ωB97X-D3(BJ) predicts that the gas-phase reaction between Zr(N(CH3)2)4 and AlH3 that forms ZrH(N(CH3)2)3 and AlH2(N(CH3)2) has a length of the first reactant's zirconium–nitrogen bond undergoing reaction of 2.05 Å, a MBO(Zr–N) for the reacting bond in the first reactant of 0.90, a q_Hirshfeld(Zr) in the first reactant of 0.67 e, a R_Al–H (reacting bond in reactant 2) of 1.59 Å, a Mayer bond order (MBO) of the reactive Al–H bond in the second reactant of 0.95 and a Hirshfeld charge on Al in the second reactant of 0.49 e.
ωB97X-D3(BJ) gives the product complex of the gas-phase silylation Zr(N(CH3)2)4 + SiH4 → Zr(N(CH3)2)3(SiH3) + HN(CH3)2 (singlet) a Zr-N internuclear distance for the bond broken in going from reactants to products of 2.50 Å, a Zr-N MBO (bond broken on reaction) of 0.27, a H-Si internuclear distance for the bond broken in going from reactants to products of 3.14 Å, a H-Si MBO (bond broken on reaction) of 0.00, a d(Zr–Si) for the bond formed by the reaction of 2.76 Å and a Mayer bond index of the Zr-Si bond that the reaction creates of 0.86.